Computed values

Formula & Symmetry & Case & Theory & Layer spacing in the crystal [Å] & Shortest contact between layers [Å] \\
\hline
Au1 F1 Te2 & Cm, no. 8 & - & r2SCAN+rVV10 & 5.34 & 2.90 \\
AgGeO$_{3}$ & #51 & - & r2SCAN+rVV10 & 3.76 & 2.97 \\
Cr$_{3}$In$_{2}$F$_{8}$ & #2 & - & r2SCAN+U+rVV10 & 7.03 & 3.40 \\
Sc$_{3}$SeBr$_{7}$ & #156 & - & r2SCAN+rVV10 & 6.22 & 3.84 \\
YN$_{3}$O$_{9}$ & #14 & - & r2SCAN+rVV10 & 10.86 & 2.91 \\
C$_{12}$H$_{12}$CdI$_{2}$N$_{6}$ & #2 & - & r2SCAN+rVV10 & 7.80 & 2.46 \\
NbSe2 & P63/mmc & layer: kind 1 of 2 & r2SCAN+rVV10 & 6.30 & 3.60 \\
C$_{13}$H$_{9}$ClCu$_{2}$N$_{4}$ & #2 & - & r2SCAN+rVV10 & 3.87 & 2.29 \\
BiGa & #11 & - & r2SCAN+rVV10 & 9.74 & 3.65 \\
UInI$_{6}$ & #12 & - & r2SCAN+rVV10 & 6.34 & 4.23 \\
ZrYTe$_{4}$ & #10 & - & r2SCAN+rVV10 & 6.65 & 3.84 \\
Rh$_{2}$Se & #63 & - & r2SCAN+rVV10 & 7.38 & 3.68 \\
CoC$_{4}$N$_{2}$H$_{4}$Cl$_{2}$ & #65 & - & r2SCAN+rVV10 & 6.01 & 2.10 \\
Sb3SeS3 & P-1 & - & r2SCAN+rVV10 & 8.25 & 3.25 \\
TaMnTe$_{5}$ & #63 & - & r2SCAN+rVV10 & 6.84 & 4.00 \\
C$_{10}$H$_{8}$CuN$_{2}$O$_{6}$V$_{2}$ & #2 & - & r2SCAN+rVV10 & 9.70 & 2.16 \\
Dy$_{2}$S$_{2}$IBr & #25 & - & r2SCAN+rVV10 & 8.57 & 4.02 \\
YPS4 & P21/c & - & r2SCAN+rVV10 & 6.93 & 3.59 \\
GaIrCaBa & #160 & - & r2SCAN+rVV10 & 7.95 & 4.64 \\
Ga$_{2}$Cu$_{2}$Se$_{7}$Cl$_{8}$ & #15 & - & r2SCAN+rVV10 & 8.05 & 3.26 \\
YTe$_{5}$ & #63 & - & r2SCAN+rVV10 & 7.90 & 4.26 \\
Nb$_{3}$TeICl$_{6}$ & #156 & - & r2SCAN+rVV10 & 6.65 & 3.59 \\
C$_{2}$H$_{7}$CeO$_{8}$S & #2 & - & r2SCAN+rVV10 & 8.02 & 1.73 \\
RaP$_{2}$F$_{12}$ & #1 & - & r2SCAN+rVV10 & 8.81 & 2.79 \\
C14H10Br2Cu2N4 & P21/c & - & r2SCAN+rVV10 & 6.24 & 2.64 \\
CuC$_{2}$NH$_{2}$Br & #2 & - & r2SCAN+rVV10 & 5.92 & 2.78 \\
Ca$_{2}$Br$_{3}$Cl & #12 & - & r2SCAN+rVV10 & 6.08 & 3.90 \\
B$_{2}$S$_{3}$ & #14 & - & r2SCAN+rVV10 & 3.45 & 3.58 \\
CeHBr$_{2}$ & #160 & - & r2SCAN+rVV10 & 7.00 & 3.89 \\
CuSbSe$_{2}$ & #6 & - & r2SCAN+rVV10 & 3.70 & 3.23 \\
BaSrNiGe & R3m & - & r2SCAN+rVV10 & 8.47 & 4.95 \\
Nb$_{9}$IrS$_{20}$ & #2 & - & r2SCAN+rVV10 & 5.93 & 3.37 \\